Simulation summary

| formula | symmetry | theory | energy of formation [eV/atom] |
|---|---|---|---|
| Ga3CrO6 | P21/m | r²SCAN+U | -2.23 |